DFT results

Compound & System & Functional & min. d(C–Cu), adsorbate C to surface Cu [Å] & Largest change in La-C bond length on adsorption [Å] & Largest adsorption-induced change in C-C bond length [Å] & Largest change in C-H bond length on adsorption [Å] \\
\hline
La(iPrCp)3 adsorbed on bare Cu(111) & associative (non-dissociative) adsorption at 0.67 nm⁻² & r²SCAN+rVV10 & 2.29 & 0.146 & 0.020 & 0.016 \\